Calculated properties

Within r²SCAN0, a Mn-for-Sb substitution in rhombohedral antimony(III) telluride in R$\bar{3}$m (1 out of 14) (remark: doubtful: the k-mesh, or the interpolation on it, may be too coarse) is found to have a net spin magnetic moment per cell of 4 Bohr magnetons. Cu$_{2}$ZrS$_{3}$ in C2/m was studied in DFT-PBEsol, where its volume equals 18.1 Å³ per atom. Within DFT-PBEsol, a neutral Al vacancy defect (next to 8 Fe and 2 Ga) in Fe$_{10}$GaAl$_{5}$ in C2 (32 atoms per supercell) is found to have a mean radial displacement of the defect's first coordination shell (positive outward) of -0.049 Å and a maximum atomic displacement in the host lattice of 0.306 Å. Within PET-OMat-S (machine-learned potential), TaNi$_{2}$Cu in Pmmn is found to have a volume of 12.6 Å³ per atom. An In-for-Ru substitution in ruthenium monoboride (RuB) in P$\bar{6}$m2 (1 out of 18) was studied in DFT-PBEsol (remark: doubtful), where its substitution energy equals 4.06 eV. Sr$_{4}$Pd$_{8}$Bi$_{3}$Sb in Fmm2 was studied in r²SCAN+SOC (remark: doubtful: it includes the strain energy of another functional's geometry), where its mixing enthalpy with respect to Pmmn SrPd$_{2}$Bi and Pmmn SrPd$_{2}$Sb equals 0.215 meV per atom. Within DFT (LDA), a Nb-for-Mo substitution (8-fold site) in TaMo$_{4}$ in I4/mmm (1 out of 20) (remark: doubtful: the average over energy may be far from the value at the Fermi level itself, and can even change the other way) is found to have an electronic DOS in a window of about ±0.4 eV centered on the Fermi energy of 0.495 states/eV per atom. Within DFT-r2SCAN, Rb4Al3InGa2 in Imm2 is found to have a calculated energy band gap of 0.27 eV. A (110) film of MoNi2Zn (about 7 Å thick, with Ti for the outermost Mo) was studied in DFT-PBEsol, where its average nearest-neighbor distance ⟨d$_{NN}$⟩ equals 2.494 Å, its vertical distance between the top and bottom atoms equals 5.818 Å and its nearest-neighbor distance between a substituted site and the rest of the film equals 2.589 Å. The (100) surface plane of TaNbIn in I4mm (8.7 Å thick layer) was studied in N12, where its work function Φ equals 3.47 eV. A Ba-for-Cs substitution (site 2 of 2) in Cs$_{3}$As$_{2}$Cl$_{9}$ in P$\bar{3}$m1 (1 out of 6) was studied in MS-PBEl (remark: doubtful: it includes the strain energy of another functional's geometry), where its substitution energy equals -0.98 eV. Within DFT-HSE06, KPdH in Cmcm is found to have a unit cell dimension a of 5.458 Å, a unit-cell parameter b of 9.027 Å, a lattice parameter c of 5.594 Å, a ρ of 3.531 g/cm³, an average nearest-neighbor distance ⟨d$_{NN}$⟩ of 2.078 Å and a smallest interatomic separation of 1.725 Å. Within vdW-DF3-opt1, the (010) surface of SrCa5S6 in C2/m (12.1 Å film) is found to have an ionization potential of 4.68 eV. Within DFT-PBEsol, a Br-for-Te substitution (4-fold site) in Sc$_{3}$Te$_{4}$ in Pbam (1 out of 16) is found to have an electronic DOS in a window of about ±0.4 eV centered on the Fermi energy of 0.460 states/eV per atom. Within DFT-r2SCAN, the (010) surface plane of V$_{5}$Co in Cmmm (12.2 Å thick layer) is found to have a specific surface energy of 3.14 J m-2. The (100) surface plane of Y$_{2}$Sb in P4/nmm (8.8 Å thick layer) was studied in DFT (LDA) (remark: doubtful: it includes the strain energy of another functional's geometry), where its specific surface energy equals 1.23 J m-2. Within DFT-PBEsol, the (001) surface plane of Ti$_{2}$BN in Cmcm (7.5 Å thick layer) is found to have an electronic DOS in a window of about ±0.2 eV centered on the Fermi energy of 0.597 states/eV per atom. Within HLE17, a neutral Co vacancy defect in a sheet of CoAlCl$_{6}$ (32 atoms per supercell) is found to have a net spin magnetic moment per cell of 3 Bohr magnetons and a maximum atom-resolved spin moment of 0.287 Bohr magnetons. Within DFT-PBEsol, Hg2SiGeO6 in R-3 (remark: doubtful) is found to have a static dielectric constant κ of 24.6. Within GAM, Bi3Se4 in R-3m is found to have an electronic DOS in a window of about ±0.4 eV centered on the Fermi energy of 0.376 states/eV per atom. Within DFT-HSE06, a neutral Mg antisite on the Cd site in MgCdZn$_{2}$Se$_{4}$ in P3m1 (32-atom simulation cell, with respect to the elemental phases) is found to have a formation energy E$_{f}$ of -1.37 eV. A 2D sheet of Sc$_{3}$CF$_{3}$ in R$\bar{3}$ (thickness 1 layer) was studied in optB88-vdW, where its electronic DOS in a window of about ±0.2 eV centered on the Fermi energy equals 0.426 states/eV per atom. A neutral Mg vacancy (8-fold site) in Ba3SrMg4 in P4/mmm (32-atom cell, from the pure elements) was studied in DFT-HSE06 (remark: doubtful: it includes the strain energy of another functional's geometry), where its formation energy E$_{f}$ equals 0.50 eV. Within DFT-r2SCAN, CoNi$_{3}$Cu$_{6}$ in C2 is found to have an electronic DOS in a window of about ±0.4 eV centered on the Fermi energy of 0.674 states/eV per atom, an electron spin polarization in an energy window around E$_{F}$ of -49.91 %, a maximum atom-resolved spin moment of 1.996 Bohr magnetons and a mixing enthalpy with respect to Immm Co$_{2}$Cu$_{3}$ and Immm Ni$_{2}$Cu$_{3}$ of -3.372 meV per atom.